At the HSE06 level, hydrogen interstitial in low-density a-InGaZnO4 with a density of 5.53 g cm⁻³ (mean over 3 sites with 1 Ga + 1 Zn around the site, Fermi level at the conduction band minimum, against ½H2) (remark: a learned potential made the glass; not checked against measurements) shows a formation energy E_f of the -1 charge state (-1 state restricted to the hydride) of 0.88 eV.
At the r²SCAN+rVV10//rev-vdW-DF2 level, the C(CH2CH3)CH2CH2CH2CH2 ring adsorbed on Ni(111) (remark: the same calculation in rev-vdW-DF2 missed its lab check; some starts fell apart, so it may be short-lived) shows a ΔE_form (ref. CH4(g) and H2(g)) of 5.48 eV.
According to optB88-vdW//rev-vdW-DF2, CH2CHCH adsorbed on the Al/Co-terminated CoAl(110) surface (remark: the same calculation in rev-vdW-DF2 missed its lab check) has a ΔE_form (ref. CH4(g) and H2(g)) of 2.70 eV.
At the HISS level, interstitial F in amorphous In-Ga-Zn-O with an In:Ga:Zn atomic ratio of 1:3:6 (site where it relaxes to a fluoride ion in charge state -1, F coordinated to two Zn atoms at 1.98 and 1.98 Å, EF at the CBM, relative to ½F2) (remark: a learned potential made the glass; not checked against measurements; one site in one model) shows an energy required to form the defect in charge state -1 of -3.83 eV.